Calculated properties

## β-Si3N4 [#176], O–Si complex (O_N–Si_N)
r²SCAN results
remark: the host may rearrange around O_N(-1)
pairing energy (O_N (q = -1) + Si_N (q = -1) → (O_N–Si_N) (q = -2), energy cost of separating the pair): 0.34 eV

## 4H-SiC [P63mc], P on Si's site next to a vacancy of Si
r²SCAN results
remark: P_Si–v_Si(+1) can rearrange into a lower defect; P_Si–v_Si can rearrange into a lower defect; v_Si can rearrange into a lower defect
pairing energy (P_Si (q = +1) + V_Si (q = 0) → (P_Si–V_Si) (q = +1), energy cost of separating the pair): 0.12 eV

## diamond cubic Si [Fd-3m], Te on Si's site next to interstitial O
HSE06 results
pairing energy (Te_Si (q = +2) + O_i (q = 0) → (Te_Si–O_i) (q = +2), energy cost of separating the pair): 0.13 eV
pairing energy (Te_Si (q = +1) + O_i (q = 0) → (Te_Si–O_i) (q = +1), energy cost of separating the pair): 0.09 eV
pairing energy (Te_Si (q = 0) + O_i (q = 0) → (Te_Si–O_i) (q = 0), energy cost of separating the pair): 0.04 eV

## orthorhombic Hf1 O2 [#29], Ta–Y complex (Ta_Hf–Y_Hf)
PBE0 results
remark: some electrons of Ta_Hf–Y_Hf(-6) may be the host's own; Ta_Hf–Y_Hf(-6) may not be converged; some electrons of Ta_Hf(-5) may be the host's own; Ta_Hf(-5) may not be converged
pairing energy (Ta_Hf (q = -5) + Y_Hf (q = -1) → (Ta_Hf–Y_Hf) (q = -6), energy cost of separating the pair): -0.37 eV

## diamond-cubic Ge [Fd-3m], Al on Ge's site next to N on Ge's site
HSE06 results
pairing energy (Fermi level at the valence band maximum, energy cost of separating the pair): 1.28 eV
pairing energy (Fermi level in the middle of the gap, energy cost of separating the pair): 1.22 eV
pairing energy (Fermi level at the conduction band minimum, energy cost of separating the pair): 0.90 eV
pairing energy (neutral pair from neutral constituents, energy cost of separating the pair): 1.59 eV

## Ga1 N1, P–P complex (P_N–P_N)
HSE06 results
pairing energy (Fermi level at the valence band maximum, energy cost of separating the pair): 1.34 eV
pairing energy (Fermi level in the middle of the gap, energy cost of separating the pair): -0.02 eV
pairing energy (Fermi level at the conduction band minimum, energy cost of separating the pair): -0.02 eV
pairing energy (neutral pair from neutral constituents, energy cost of separating the pair): -0.02 eV

## monoclinic ZrO2 [P21/c], Cl on O's site next to Y on Zr's site
HSE06 results
pairing energy (Fermi level in the middle of the gap, energy cost of separating the pair): 0.48 eV
pairing energy (Fermi level at the conduction band minimum, energy cost of separating the pair): 0.30 eV
pairing energy (neutral pair from neutral constituents, energy cost of separating the pair): 4.86 eV

## O1 Zn1, In–In complex (In_Zn–In_Zn)
HSE06 results
pairing energy (Fermi level at the valence band maximum, energy cost of separating the pair): -0.50 eV
pairing energy (Fermi level in the middle of the gap, energy cost of separating the pair): -0.50 eV
pairing energy (Fermi level at the conduction band minimum, energy cost of separating the pair): -0.50 eV
pairing energy (neutral pair from neutral constituents, energy cost of separating the pair): -0.50 eV